formula & system & functional & remark & initial-state In 1s binding-energy shift (relative to its element's mean in the defect-free film) [eV] & initial-state In 1s binding-energy shift (relative to the same atom without the defect) [eV] \\
\hline
amorphous In-Ga-Zn-O (In:Ga:Zn = 3:1:2) & In atom (bonded to 6 O; to 5 O without the defect; 3.85 Å from the defect) at an O vacancy with one H 4.0 Å away (charge -1; as H on metal; the missing O was bonded to 2 In and 2 Zn; the metals nearest to the vacant site are In at 1.3 Å, In at 1.7 Å, In at 2.8 Å, Zn at 3.8 Å and Ga at 3.8 Å) & r²SCAN & not checked against measurements; a learned potential made the glass; metals trap two of the electrons, and in HSE06 such forms are almost never as stable as charge +1; without the cell's charged background, about 0.2 eV higher per unit of positive charge; with the core hole its sign may differ & -0.11 & 0.04 \\
non-crystalline In-Zn oxide of metal composition In:Zn = 1:3 & In atom (bonded to 6 O; to 5 O without the defect; 3.48 Å from the defect) at an O vacancy (charge +2; the missing O was bonded to 3 In and 1 Zn; nearest metals In at 2.0 Å, Zn at 2.3 Å, In at 2.4 Å, In at 2.7 Å and In at 3.5 Å) & r²SCAN & not checked against measurements; a learned potential made the glass; includes a lasting rearrangement of the glass; without the cell's charged background, about 0.2 eV higher per unit of positive charge; with the core hole its sign may differ & -0.06 & 0.05 \\
amorphous In-Zn oxide (In:Zn = 1:2) & In atom (bonded to 5 O; to 4 O without the defect; 3.22 Å from the defect) at an O vacancy (charge +2; the missing O was bonded to 1 In and 3 Zn; nearest metals Zn at 1.6 Å, Zn at 2.2 Å, Zn at 2.2 Å, In at 3.2 Å and In at 3.3 Å) & r²SCAN & not checked against measurements; a learned potential made the glass; includes a lasting rearrangement of the glass; without the cell's charged background, about 0.2 eV higher per unit of positive charge; with the core hole its sign may differ & 0.23 & -0.17 \\
non-crystalline In-Ga oxide of metal composition In:Ga = 1:1 & In atom (bonded to 5 O; to 6 O without the defect; 3.82 Å from the defect) at an O vacancy holding one H (charge +1; as H on metal; the missing O was bonded to 3 In and 1 Ga; nearest metals In at 2.0 Å, In at 2.1 Å, Ga at 2.4 Å, In at 2.6 Å and In at 3.8 Å) & r²SCAN & not checked against measurements; a learned potential made the glass; without the cell's charged background, about 0.2 eV higher per unit of positive charge; with the core hole its sign may differ & 0.31 & 0.10 \\
amorphous In-Ga-Zn oxide (In:Ga:Zn = 3:2:1) & In atom (bonded to 4 O; 3.88 Å from the defect) at interstitial H (charge -1; as H on metal; nearest metals Ga at 1.5 Å, In at 2.3 Å, Ga at 3.4 Å, Ga at 3.7 Å and Zn at 3.8 Å) & r²SCAN & not checked against measurements; a learned potential made the glass; usually not the lowest form at this charge; includes a lasting rearrangement of the glass; without the cell's charged background, about 0.2 eV higher per unit of positive charge; with the core hole its sign may differ & 0.17 & 0.03 \\
a-InGaZnO$_{4}$ at a low density of 4.75 g/cm³ & In atom (bonded to 5 O; 3.85 Å from the defect) at an O vacancy with one H 4.1 Å away (charge +1; as H on metal; the missing O was bonded to 2 Ga and 1 Zn; the metals nearest to the vacant site are Zn at 2.0 Å, Ga at 2.5 Å, Ga at 3.3 Å, In at 3.6 Å and In at 3.7 Å) & r²SCAN & not checked against measurements; a learned potential made the glass; includes a lasting rearrangement of the glass; without the cell's charged background, about 0.2 eV higher per unit of positive charge; with the core hole its sign may differ & 0.60 & 0.26 \\
amorphous In2O3 & In atom (bonded to 5 O; 3.86 Å from the defect) at an O vacancy holding one H (charge +1; as H on metal; the missing O was bonded to 4 In; nearest metals In at 2.2 Å, In at 2.3 Å, In at 2.3 Å, In at 2.6 Å and In at 3.9 Å) & r²SCAN & not checked against measurements; a learned potential made the glass; without the cell's charged background, about 0.2 eV higher per unit of positive charge; with the core hole its sign may differ & 0.18 & 0.07 \\
non-crystalline In-Ga oxide of metal composition In:Ga = 1:5 & In atom (with a share of the trapped electrons; neighbours O at 2.17, 2.22, 2.24, 2.31 and 2.31 Å; nearest metal Ga at 2.66 Å; 3.66 Å from the defect) at interstitial H (charge -1; as a hydroxyl; nearest metals Ga at 2.4 Å, Ga at 2.6 Å, Ga at 2.7 Å, Ga at 2.7 Å and Ga at 2.8 Å) & r²SCAN & not checked against measurements; a learned potential made the glass; metals trap two of the electrons, and in HSE06 such forms are almost never as stable as charge +1; without the cell's charged background, about 0.2 eV higher per unit of positive charge; with the core hole its sign may differ & 0.11 & -0.04 \\
amorphous In-Ga-Zn-O (In:Ga:Zn = 4:1:1) & In atom (neighbours O at 2.18, 2.19, 2.30, 2.37 and 2.45 Å; H at 1.72 Å; nearest metal Ga at 3.10 Å; 1.72 Å from the defect) at an O vacancy with one H 3.2 Å away (charge -1; as H on metal; the missing O was bonded to 2 In, 1 Ga and 1 Zn; the metals nearest to the vacant site are Ga at 1.5 Å, In at 1.9 Å, In at 2.1 Å, Ga at 3.7 Å and In at 3.8 Å) & r²SCAN & not checked against measurements; a learned potential made the glass; it may ionize in a larger cell; metals trap two of the electrons, and in HSE06 such forms are almost never as stable as charge +1; includes a lasting rearrangement of the glass; without the cell's charged background, about 0.2 eV higher per unit of positive charge; with the core hole its sign may differ & 0.16 & -0.27 \\
amorphous In-Ga-Zn-O (In:Ga:Zn = 5:1:6) & In atom (bonded to 5 O; 2.96 Å from the defect) at an O vacancy holding two H (charge 0; as two H on metals; the missing O was bonded to 1 In and 2 Zn; nearest metals Zn at 1.9 Å, In at 2.1 Å, Zn at 2.1 Å, Zn at 2.8 Å and Zn at 3.0 Å) & r²SCAN & not checked against measurements; a learned potential made the glass; includes a lasting rearrangement of the glass; with the core hole its sign may differ & 0.01 & 0.14 \\
amorphous In-Ga-Zn-O (In:Ga:Zn = 2:1:3) & In atom (bonded to 5 O; 2.60 Å from the defect) at two interstitial H from a split H2 (charge 0; as one H on metal and a hydroxyl; the metals nearest to either H are Zn at 1.7 Å, Zn at 1.8 Å, Zn at 2.2 Å, In at 2.6 Å and In at 2.8 Å) & r²SCAN & not checked against measurements; a learned potential made the glass; with the core hole its sign may differ & 0.22 & 0.35 \\
amorphous In-Ga-Zn-O (In:Ga:Zn = 1:1:2) & In atom (bonded to 5 O and 1 H; to 5 O without the defect; 1.95 Å from the defect) at an O vacancy holding one H (charge -1; as H on metal; the missing O was bonded to 2 In and 2 Zn; nearest metals Zn at 1.7 Å, Zn at 2.0 Å, In at 2.1 Å, In at 2.1 Å and In at 3.1 Å) & r²SCAN & not checked against measurements; a learned potential made the glass; it may ionize in a larger cell; metals trap two of the electrons, and in HSE06 such forms are almost never as stable as charge +1; without the cell's charged background, about 0.2 eV higher per unit of positive charge; with the core hole its sign may differ & -0.22 & -0.21 \\